Calculated properties

CdFe2O4 (I41/amd)
functional: PBE+U
volume: 12 Å³/atom